DFT results

1. Zn2SiO4-III [Pnma]: hybrid DFT (HSE06) calculated energy band gap 4.66 eV; vs experiment: Zn2SiO4 (willemite, R-3): band gap = 5.4 eV
2. PbLa2ZrO7 [Imma], (100) surface: DFT (r2SCAN) surface energy 1.14 J/m²
3. (21-30)-oriented Na6S5Se surface [P-62m, #189]: r2SCAN+rVV10 surface energy 0.48 J/m²
4. F8Ni5O [P-1, #2]: r2SCAN+U maximum magnetic moment on an individual atom 1.75 μB, saturation magnetization 0.00 T, energy advantage of parallel spin alignment over the best alternative arrangement -17 meV per magnetic atom
5. AuBCaF10 [R-3, #148]: hybrid DFT (HSE06) calculated energy band gap 4.26 eV
6. Ni4ScSn [F-43m, #216]: DFT-PBEsol B0 170 GPa
7. N5Th4Ti [Immm, #71]: r2SCAN, for its lowest face surface energy γ 1.22 J/m², electron work function 2.62 eV
8. Na4P2Se6 [P-1, #2]: hybrid DFT (HSE06) calculated lowest direct bandgap 2.86 eV, calculated energy gap including spin-orbit interaction 2.72 eV
9. (001)-oriented BIrNbPt6 surface [P4/mcc, #124]: r2SCAN+rVV10 surface energy 1.90 J/m²
10. Ni5Sc6 [Immm, #71]: DFT (r2SCAN) B0 99 GPa
11. FeH6Mn2 [Fm-3m, #225]: DFT (r2SCAN) calculated energy band gap 1.91 eV
12. Cs3AlO3 [C2/m], (11-1) surface: DFT (r2SCAN) IP 2.41 eV
13. Nb3WOs [R-3m], (10-10) surface: DFT (r2SCAN) WF 3.94 eV
14. ZnAlAsSe [R3m]: the study of doping limits (r2SCAN+rVV10, against HSE06's band edges) p-type Fermi level limit above Ev 0.36 eV, n-type doping limit (E_CBM − EF) 0.58 eV, doping limit (lesser of n-type and p-type) 0.36 eV
15. CaY2HfSe6 [C2/m]: r2SCANh calculated energy band gap 2.20 eV
16. Cr11Se18 [P2/m, #10]: DFT (r2SCAN) shear modulus μ 26 GPa, E-modulus 66 GPa